Computed values

According to HSE06, rock-salt ScS (under uniaxial strain of -2.25% in the [001] direction, other dimensions fixed) has a lowest Γ-point phonon frequency excluding acoustic modes (imaginary reported as negative) of 326.2 cm^-1.